Calculated properties

Mn2S3 (R-3c) | PBEsol+SOC | density of states within about 0.2 eV of the Fermi level: 0.549 states/eV per atom | largest spin moment on one atom: 2.123 μB | largest orbital moment on one atom, in size: 0.008 μB
Ti-In compound Ti₅In₃ (Cmmm, no. 65) | HISS | density of states within about 0.2 eV of the Fermi level: 0.717 states/eV per atom
Ba-Au-Cu compound BaAu₃Cu₂ (P6/mmm, no. 191) | HSE | density of states within about 0.2 eV of the Fermi level: 0.471 states/eV per atom | elastic constant C11: 65.46 GPa | elastic constant C12: 75.82 GPa | elastic constant C13: 68.22 GPa | elastic constant C33: 129.3 GPa | elastic constant C44: 24.38 GPa
BaCa2Cu2Ga2 (R-3m) | GGA-PBEsol | density of states within about 0.2 eV of the Fermi level: 0.768 states/eV per atom